First-principles data

We ran DFT (r2SCAN) on In₂PSb (P3m1) and found that its lattice constant a is 4.394 Å and its lattice constant c is 21.76 Å.
When Bi_Te (site 2 of 2) in Ga₈Te₂Se₅S (P1) (1 out of 4) is calculated with HSE06+D3(BJ) (remark: doubtful), the net spin moment of the cell is 0.000 μB and the largest spin moment on one atom is 0.000 μB.
We ran HSE06@PBE on the Ba₂MgSO₆(110) surface (Fm-3m) (8.2 Å thick film) and found that its electron affinity is 3.3 eV.
We ran hybrid DFT (HSE06) on the BaZnOS(11-20) surface (P3m1) (8.0 Å thick film) and found that its mean distance to the nearest neighbour is 2.138 Å, its distance between the film's outermost nuclei is 6.187 Å and its shortest distance between two atoms is 1.849 Å.
When neutral V_Br in Cu₂TeBr₆ (R-3) (36-atom cell, chemical potentials of the pure elements) is calculated with r2SCAN+D4, the formation energy is 1.7 eV.
When Te_S (site 1 of 3) in a sheet of Hf₂Pt₂S₃Se₅ (1 out of 9) is calculated with DFT-PBEsol, the electron affinity is 4.9 eV.
When neutral V_S (site 1 of 3) in HfSn₃S₇Se (R3m) (24-atom cell, chemical potentials of the pure elements) is calculated with DFT-PBEsol, the formation energy is 1.4 eV.
When neutral Snᵢ in NbSn₂S₆ (R-3) (36-atom cell, chemical potentials of the pure elements) is calculated with vdW-DF (remark: doubtful: it includes the strain energy of another functional's geometry), the formation energy is 0.3 eV.
We ran DFT (r2SCAN) on neutral V_Ca in CaZn₄Si₃ (P4/mmm) (cell size N_atoms = 32) and found that its mean outward shift of the defect site's first shell of neighbours is -0.043 Å and its largest shift of a host atom is 0.081 Å.
We ran r2SCAN+SOC on the SnSiGe₂(10-10) surface (P-3m1) (H-terminated 7.1 Å slab) and found that its electron affinity is 3.7 eV.
We ran r2SCAN+D3(BJ) on a 2D slab of Ag₂TeCl₆ (R-3) (number of layers: 1) (remark: doubtful) and found that its mean electron effective mass is 1.05 m_e.
We ran r2SCAN+SOC on neutral V_Ga (site 2 of 3) in InGa₅Sb₆ (R3) (cell size N_atoms = 24) and found that its calculated gap between filled and empty levels is 0.000 eV.
We ran DFT (r2SCAN) on the (101) surface of Ir8Pt (I4/mmm) (13.9 Å film) and found that its calculated band gap is 0.0 eV.
We ran r2SCAN+D3(BJ)+SOC on a neutral Sr vacancy in Sr2IrZn7 (P-4m2) (30-atom cell) and found that its density of states within about 0.4 eV of the Fermi level is 0.472 states/eV per atom.
We ran SevenNet-l3i5 (machine-learned potential) on the BaAsF(001) surface (Cmcm) (6.5 Å thick film) and found that its surface energy is 0.3 J/m2.
We ran r2SCAN+D3(BJ) on Pt_Bi in skippenite (Bi₂Se₂Te) (R-3m) (1 out of 14) (remark: doubtful) and found that its substitution energy is 1.2 eV.
When the CoPt₃Cu₂(110) surface (Pmm2) (8.7 Å thick film) is calculated with DFT-PBEsol, the surface energy is 1.8 J/m2.
When neutral Ni_Ru in Sc₂RuNi (Fm-3m) (cell size N_atoms = 32) is calculated with SG4, the density of states within about 0.4 eV of the Fermi level is 0.506 states/eV per atom.
When the Ru₂PtNiAl₄(11-20) surface (R-3m) (10.5 Å thick film) is calculated with r2SCAN+rVV10 (remark: doubtful), the density of states within about 0.2 eV of the Fermi level is 0.352 states/eV per atom.
When Pt₂AgSn₄ (R-3m) is calculated with AM05, the density of states within about 0.4 eV of the Fermi level is 0.356 states/eV per atom.
We ran RS-DDH on S substituting for O in FrHO (Cmc21) (25% S) and found that its calculated widest gap near the Fermi level is 3.800 eV and its calculated gap between filled and empty levels is 3.800 eV.
When neutral V_S (site 6 of 10) in NbW₄S₁₀ (Cm) (30-atom cell, chemical potentials of the pure elements) is calculated with DFT (LDA) (remark: doubtful: it includes the strain energy of another functional's geometry), the formation energy is 3.5 eV.
We ran DFT-PBEsol on As_Se (site 2 of 2) in Tl₂Se₃ (P-1) (1 out of 18) and found that its lattice constant a is 6.271 Å, its lattice constant b is 6.904 Å, its lattice constant c is 7.302 Å, its mean distance from the doped site to its 2 nearest neighbours is 2.400 Å and its change in volume per atom is 0.640 %.
When neutral V_S (6-fold site) in NaCdSbS₃ (C2/c) (24-atom cell, chemical potentials of the pure elements) is calculated with DFT (r2SCAN), the formation energy is 2.3 eV.
We ran r2SCAN+D3(BJ) on VS₃ (P-1) (remark: doubtful: it includes the strain energy of another functional's geometry) and found that its formation energy is -0.8 eV/atom.
We ran DFT-PBEsol on the KBiSeTe(11-20) surface (R3m) (6.6 Å thick film) and found that its surface energy is 0.5 J/m2.
We ran DFT-PBEsol on Li_Mg in Ba₂MgIrO₆ (Fm-3m) (1 out of 4) (remark: not the ground state; doubtful) and found that its lattice constant a is 8.051 Å, its mean distance from the doped site to its 6 nearest neighbours is 2.120 Å and its change in volume per atom is -0.060 %.
We ran OFR2 on the (110) surface of B2 ScZn (Pm-3m) (11.7 Å film) and found that its work function is 3.9 eV.
We ran DFT (LDA) on the (10-10) surface of Co5Pd (P-3m1) (8.8 Å film) and found that its density of states within about 0.2 eV of the Fermi level is 1.217 states/eV per atom, its spin polarisation near the Fermi level is -73.12 % and its largest spin moment on one atom is 1.932 μB.
When a 2D slab of ZrSnS₄ (C2/c) (number of layers: 1) is calculated with TM, the calculated band gap is 1.2 eV.
When Pb_Al in Ca₂Pd₄AlGe₃ (P-4m2) (1 out of 4) is calculated with DFT-PBEsol, the density of states within about 0.4 eV of the Fermi level is 0.511 states/eV per atom.
When Co₅Ag₃ (Cmmm) is calculated with EAM (force field), the bulk modulus is 158 GPa.